We ran PBEsol on ordered Sn0.5Ge0.5 in No. 166 and found that its theoretical energy band gap is 0.00 eV. When a sheet of TeCrO6 in Pm (1 layer) is calculated with HSE06 (remark: doubtful), the ionization potential (IP) is 9.12 eV.